Calculated properties

We ran r2SCAN molecular dynamics on one impact of a neutral 5 eV Cl atom on reconstructed, unterminated β-Si3N4(0001) slab (incidence along the surface normal, lateral distance 1.78 Å to the N atom 0.8 Å below the top and 0.46 Å to the Si atom 1.9 Å below the top, slab temperature 0 K) (remark: not checked against measurements; one trajectory, not a mean) and found that its relaxed depth of the Cl that stays (below the host's highest atom, negative above it) is -1.2 Å and its number of the slab's bonds left broken (between the atoms that remain, after relaxing) is 0.00.